## 3-atom Co cluster on bare CoSi2(111), ending in a Si-Co-Si trilayer, lowest form found, unreacted with the surface
RPBE results
remark: the same calculation in r2SCAN+rVV10 missed its lab check; the flat form isn't level
island binding energy per atom with respect to well-separated adatoms (> 0 if bound): -0.49 eV
ΔE for detaching one adatom to infinite separation on the surface: 0.06 eV
per-atom energy with the bulk metal as zero: -0.03 eV
cluster binding energy per atom with respect to atoms in vacuum (> 0 if bound): 4.38 eV

## gas-phase protolysis Hf(N(CH3)2)3Cp + HCOOH → Hf(N(CH3)2)2(HCOO)Cp + HN(CH3)2
ωB97X-D3(BJ) results
entropy of reaction at 298 K and 1 bar: -13.8 J/(mol K)
zero-point vibrational energy contribution to the heat of reaction: 5.9 kJ mol⁻¹

## aqueous cleavage of the B-O bond of B(OH)F-OSi(OH)3 (a cluster model of borosilicate glass) by HO2⁻ (keeping its O-O bond), 3 further explicit waters, etchant at 1 mol/L, associative path
LC-ωPBE-D3(BJ)/SMD//B3LYP-D4 results
remark: this method missed its lab check
Gibbs energy change ΔG for forming the prereaction complex from the separated reactants at 25 °C: -22.9 kJ mol⁻¹
free energy of TS1 (B–O formation with H transfer) relative to the isolated reactants at 25 °C: -6.8 kJ mol⁻¹
ΔG(INT) vs. separated reactants (adduct, 25 °C): -70.6 kJ mol⁻¹
free energy of the second transition state (B–O bond breaking) relative to the isolated reactants at 25 °C: 14.8 kJ mol⁻¹
relative free energy of the product complex (PC) at 25 °C, with the sum of the isolated reactants set to zero: -58.8 kJ mol⁻¹

## one P atom on free-standing monolayer h-BN with a single B vacancy whose 3 rim atoms are replaced by O, at the transition state for passing through
RPBE-D3(0) on r²SCAN+rVV10 geometries results
remark: bonds of the sheet break open
net spin magnetic moment μ_s: 1 μB

## unsupported (110) slab of rutile GeO2 (space group P42/mnm) containing 6 cation layers, 2×1 cell, bare, doped with 2 Sc for Ge and 1 O vacancy per 36 Å² cell, dopants in the outermost cation layer
one-shot HSE06 on r²SCAN+rVV10 orbitals and geometries results
remark: not checked against measurements
solution energy (taking up bixbyite Sc2O3 and giving off rutile GeO2): 0.113 eV per Sc

## interstitial O in amorphous In-Ga oxide (In:Ga = 1:5), at a site where it rests at charge 0 as a peroxide ion, with O bonded to Ga at 1.97 Å, Ga at 2.01 Å, and O bonded to Ga at 1.95 Å, In at 2.23 Å
HSE06 (relaxed in HSE06) results
remark: a learned potential made the glass; not checked against measurements, and a related check on crystals missed; one site in one model
correlation energy U including structural relaxation: -1.20 eV

## Ir(CH2CHCH2)(CO)3* + H* -> Ir(CO)3* + CH3CHCH2* on Ir (100)
harmonic transition-state theory on rev-vdW-DF2 results
remark: this method missed its lab check on barriers; only an estimate, as no saddle converged
log10 of the site-normalized forward rate constant in s⁻¹ at unit coverages, 200 °C: 5.4
log10 of the site-normalized forward rate constant in s⁻¹ at unit coverages, 300 °C: 6.7
log10 of the site-normalized forward rate constant in s⁻¹ at unit coverages, 400 °C: 7.6
log10 of the reverse rate constant in s⁻¹ at 300 °C, per site at unit coverages: 7.0

## ordered Hf0.5Zr0.5O2 [Pc, #7], carbon substitutional on oxygen adjacent to a silicon substitutional on hafnium, polar orthorhombic phase, Hf and Zr in alternate (001) planes, charge -1, spin 1/2, on the O site with 2 Hf and 2 Zr at a mean 2.19 Å, about C1 symmetry, nucleus: Zr with 6 O at 2.04 to 2.28 Å and 1 C at 2.33 Å, 2.33 Å from the atom with the most spin
DD-PBE0 on HSE06 geometries results
remark: this charge is never the stable one; the isotropic part is numerically unsure by about 3 MHz; the isotropic part lacks core polarization
⁹¹Zr isotropic hyperfine coupling constant: -28.1 MHz

## reconstructed bare monoclinic HfO2(001) with O then replaced by S at 11.4 per nm², recoil ejection of HfS from the surface, kick along the outward normal to the group HfS as a whole with ligands that it shared with its neighbours, which has 2 Hf-O, 4 Hf-S and 2 S-Hf bonds to the surface and whose Hf lies 1.36 Å below the highest atom, 1.06 nm² cell at 0 K, one trajectory after a recoil of 19.54 eV
r²SCAN molecular dynamics results
change in HfS height from 0 to 13.79 fs: 0.570 Å
change in HfS height from 0 to 25.1 fs: 1.01 Å
change in HfS height from 0 to 39.41 fs: 1.53 Å
change in HfS height from 0 to 54.77 fs: 2.05 Å
change in HfS height from 0 to 70.55 fs: 2.55 Å
change in HfS height from 0 to 86.11 fs: 3.02 Å

## monoclinic ZrO2, strontium substitutional on zirconium, net spin 1 μB at charge +1 and 0 μB at charge 0
HISS results
remark: the same atoms are lower as another defect; such barriers missed their lab check, and real ones can be far lower
classical electron trapping barrier from configuration-coordinate potential energy curves, defect charge +1 before capture: 1.98 eV
electron capture barrier from Marcus theory (initial charge state +1): 1.82 eV

## amorphous InGaZnO_x (In/Ga/Zn molar ratio 3/2/1), random atom, defect-free
LAK ΔSCF on r²SCAN geometries results
remark: not checked against measurements; a learned potential made the glass
O 1s XPS binding-energy shift from the element's average in the defect-free film (mean over the 4 sites with a bonding environment of 2 In, 1 Ga and 1 Zn): 0.22 eV
site-averaged oxygen 1s core-electron binding energy shift (ΔCEBE) for the 3 sites bonded to 2 indium and 1 zinc atoms, relative to the oxygen mean in the defect-free film: -0.40 eV
site-averaged oxygen 1s core-electron binding energy shift (ΔCEBE) for the 7 sites bonded to 3 indium and 1 gallium atoms, relative to the oxygen mean in the defect-free film: -0.01 eV
site-averaged oxygen 1s core-electron binding energy shift (ΔCEBE) for the 5 sites bonded to 3 indium and 1 zinc atoms, relative to the oxygen mean in the defect-free film: -0.12 eV
O 1s core-level shift (CLS) averaged over the 5 sites with 4 In as bonded neighbours and referenced to the mean O binding energy in the defect-free film: -0.28 eV
site-averaged oxygen 1s core-electron binding energy shift (ΔCEBE) for the 3 sites bonded to 1 indium and 2 gallium atoms, relative to the oxygen mean in the defect-free film: -0.41 eV

## Ge vacancy near the interface of pseudomorphic Si on Si0.75Ge0.25(001), 7.5 Å into the Si0.75Ge0.25 from interface 1, at a site bonded to 2 Ge + 2 Si, Fermi level at the VBM of Si0.75Ge0.25, against Ge
HISS results
remark: one site in one model; a nearby site is lower; a lower state of another sort isn't counted; not checked against measurements
defect formation energy in charge state -2: 5.96 eV

## Ru [P6_3/mmc, #194], silver atoms randomly occupying ruthenium lattice sites, 3.1 per 100 lattice sites
DFT (PBEsol) results
shortest Ag–Ag distance: 2.65 Å
shortest Ag–Ru distance: 2.67 Å
shortest Ru–Ru distance: 2.54 Å

## the fourth transition state in the aqueous cleavage of the Si-P bond of SiH2(OH)-PH2 (a cluster model of phosphorus-doped silicon) by HF with H3O⁺, 3 further explicit waters, etchant at 1 mol/L, its parts already together, associative path; at this point: Si-P breaks, Si-O breaks and H transfer
ωB97M-V/SMD//B3LYP-D4 results
Si–P(leaving group) Wiberg bond index: 0.49
net atomic charge of the silicon centre from intrinsic atomic orbitals: 1.23 e
partial charge on the leaving phosphorus from intrinsic atomic orbital analysis: 0.26 e

## SiO2(101) (α-cristobalite, 4.9 single silanols/nm²), band of the symmetric C-H stretch of CH3 bonded to Si (3 modes per cell) at the reacting site before the step O-SiMe3* + MoO2Cl2 → O-MoO2Cl* + SiMe3Cl (earlier: SiMe3(NMe2) binds at O-H and loses NMe2 as HNMe2), 1.6 nm² cell
rev-vdW-DF2 results
remark: not checked against measurements
infrared intensity per cell for polarization perpendicular to the surface: 2.5 km/mol

## SiH2Cl2 adsorbed on Si-terminated NbSi2(10-12) precovered with 13.7 Si per nm², 1.53 nm² cell
rev-vdW-DF2 results
remark: the layer has a lower arrangement that the search missed
net Bader charge of the adsorbate: -0.05 e
Δφ on adsorption: -0.08 eV
highest harmonic wavenumber of the adsorbate: 2215 cm-1